DFT results

## low-density a-InGaZnO4 (ρ = 5.53 g/cm³), 11 O atoms (those within 4 Å of the defect) at an O vacancy (charge 0; the missing O was bonded to 2 In and 1 Ga; nearest metals In at 1.5 Å, In at 2.0 Å, Ga at 2.9 Å, Ga at 3.2 Å and In at 3.2 Å)
r2SCAN meta-GGA results
remark: not checked against measurements; a learned potential made the glass
initial-state contribution to the mean oxygen 1s binding-energy shift from the same atoms in the absence of the defect: -0.03 eV